Calculated properties

Task: estimate the DFT (r2SCAN) result for TiIr2Sn in #139.
Answer: density of states within about 0.4 eV of the Fermi energy 0.354 states/eV per atom and Γ-point frequency of the computational cell's topmost phonon branch 308.9 cm-1